surface reaction MoCl₄* + Si* ⟶ MoCl₃* + SiCl* over Si-terminated Mo₃Si(110) with 8.9 nm⁻² of preadsorbed Si, 1.35 nm² surface supercell | rev-vdW-DF2 | Mo-Cl distance in the transition state (breaking bond): 2.50 Å | Cl-Si distance in the transition state (forming bond): 2.43 Å | magnitude of the transition state's imaginary frequency (rigid slab): 32 cm-1 | net Bader charge on the adsorbate in the transition state: -0.90 e | zero-point correction to the forward barrier: -0.02 eV
surface step MoOCl₄* + H* → MoOCl₃* + HCl* on the Mo/Si-terminated (110) surface of tetragonal MoSi₂ | rev-vdW-DF2 | Mo-Cl distance in the transition state (breaking bond): 4.45 Å | Cl-H distance in the transition state (forming bond): 1.50 Å | magnitude of the transition state's imaginary frequency (rigid slab): 413 cm-1 | net Bader charge on the adsorbate in the transition state: -1.33 e | zero-point correction to the forward barrier: -0.05 eV